First-principles data

At the r2SCAN level, Ga2Ni15Y2 (space group R-3m) shows an Y atomic magnetic moment μ(Y) of -0.06 μ_B.